DFT results

ωB97X-D3(BJ) run on CuI···SiH2Cl2 precursor complex on the gas-phase silylation pathway to Cu(SiHCl2) + HI, singlet finished: copper–iodine distance for the bond that the reaction cleaves = 2.37 Å, Mayer bond order of the reaction's scissile Cu–I bond = 1.03, hydrogen–silicon distance for the bond that the reaction cleaves = 1.47 Å, Mayer bond order of the reaction's scissile H–Si bond = 0.95, Cu–Si separation for the bond created by the reaction = 2.89 Å, Cu-Si Mayer bond order (bond formed by the reaction) = 0.09
ωB97X-D3(BJ) run on the reactant complex of the gas-phase ligand exchange CuI + SiCl4 → CuCl + SiCl3I, singlet finished: copper–iodine distance for the bond that the reaction cleaves = 2.37 Å, Mayer bond order of the reaction's scissile Cu–I bond = 1.06, silicon–chlorine distance for the bond that the reaction cleaves = 2.08 Å, Mayer bond order of the reaction's scissile Si–Cl bond = 1.00, Cu–Cl separation for the bond created by the reaction = 2.26 Å, Cu-Cl Mayer bond order (bond formed by the reaction) = 0.44
ωB97X-D3(BJ) run on the gas-phase protolysis CuI + HN(CH3)2 → Cu(N(CH3)2) + HI finished: d(Cu-I) for the reacting bond of reactant 1 = 2.37 Å, Cu-I Mayer BO (reacting bond, reactant 1) = 1.04, Hirshfeld charge q_Cu in reactant 1 = 0.36 e, d(H–N) of the reacting bond in the second reactant = 1.01 Å, second-reactant Mayer bond order for the H–N bond that undergoes reaction = 0.98